Calculated properties

At the hybrid DFT (HSE06) level, interstitial C in zinc-blende GaAs (space group F-43m) (charge +1, spin 1/2, about C2v symmetry, nucleus: As with 1 C at 1.92 Å and 3 Ga at 2.46 to 2.61 Å, 1.92 Å from the atom with the most spin, mean of 2 alike) shows a quadrupole coupling eQVzz/h of ⁷⁵As of 89.4 MHz, a field-gradient asymmetry η of 0.45, a net spin on the atom (in its Voronoi cell) of 0.007 electrons, a net s spin on the atom (in its PAW sphere) of -0.002 electrons, a net p spin on the atom (in its PAW sphere) of -0.015 electrons and a net d spin on the atom (in its PAW sphere) of 0.010 electrons.